monoclinic ordered In0.75Ga0.25Te0.25Se0.25S0.5 in Cm, monoclinic; revPBE0+SOC (remark: doubtful: it includes the strain energy of another functional's geometry); energy relative to the composition-weighted average of Ga4TeSeS2 and In4TeSeS2 in their Cm forms 1.312 meV per atom